Calculated properties

P substituting for Sc at the coincidence interface of Al3Sc(111) with two sheets of graphene, one solute atom per 0.87 nm², matched at 3:16 surface cells, rotated by 30°, graphene strained by 1.8% and 1.8% | r²SCAN+rVV10 (remark: not checked against measurements; an idealized interface, with no sites tried inside the graphene) | free-surface segregation energy from a substitutional site in bulk Al$_3$Sc (negative if bound), solute on the Al$_3$Sc fracture surface: -2.19 eV
Sc substituting for Al at the coincidence interface of Al3Sc(111) with Si-terminated 3C-SiC(111), single antisite per 1.16 nm², domain-matched 4:13 in surface cells, rotated 13.9°, residual strain of 4.1% and 4.1% in the SiC | r2SCAN (remark: not checked against measurements; an idealized interface, with no sites tried inside the SiC; the conductor would break within itself first) | ΔE$_{seg}$^s, bulk Al$_3$Sc substitutional site → Al$_3$Sc fracture surface, antisite atom (negative if segregation is favored): -0.66 eV
chlorine on Al sites in the Al$_3$Sc(111) / Ti-terminated TiN(111) coincidence interface, one solute atom per 0.87 nm², with TiN strained -3.4% and -3.4% to fit a 1:4 surface-cell match at 0° rotation | r2SCAN (remark: not checked against measurements; an idealized interface, with no sites tried inside the TiN; the conductor would break within itself first) | free-surface segregation energy from a substitutional site in bulk Al$_3$Sc (negative if bound), solute on the Al$_3$Sc fracture surface: -3.37 eV
substitutional S on the Sc site at the Al$_3$Sc(111)/Ru(0001) coincidence interface, 0.87 nm² of interface per solute atom, supercell with 3:13 surface cells, rotation angle 16.1°, in-plane strains in Ru of 2.7% and 2.7% | r2SCAN (remark: not checked against measurements; an idealized interface, with no sites tried inside the Ru; the conductor would break within itself first) | free-surface segregation energy from a substitutional site in bulk Al3Sc (negative if bound) (solute on the Ru fracture surface): -3.05 eV
substitutional S on the Sc site at the Al$_3$Sc(111)/Ti(0001) coincidence interface, 0.87 nm² of interface per solute atom, supercell with 1:4 surface cells, rotation angle 0°, in-plane strains in Ti of -1.6% and -1.6% | r2SCAN (remark: not checked against measurements; an idealized interface, with no sites tried inside the Ti; the conductor would break within itself first) | free-surface segregation energy from a substitutional site in bulk Al3Sc (negative if bound) (solute on the Ti fracture surface): -3.62 eV